{"formula": "substitutionally Nb-doped MgZnO2 (Pmc21, 6.25% of Mg sites, 1.3×10²¹ cm⁻³)", "case": "ordered alloy, neutral dopants in a periodic supercell, undoped r2SCAN lattice parameters, without SOC", "xc": "LAK on r2SCAN geometries", "remark": "not checked against measurements", "Ē_d,maj − EV of the lowest Nb d level in the CB [eV]": 3.04, "bottom of the lowest majority-spin Nb d level in the conduction band, above the valence band edge [eV]": 3.02, "top of the lowest Nb d level in the majority-spin channel of the conduction band above the valence band maximum [eV]": 3.05, "electron occupancy of the lowest spin-up (majority) Nb d level in the conduction band [%]": 100, "PDOS weight on Nb of the lowest majority-spin Nb-d conduction-band level [%]": 80}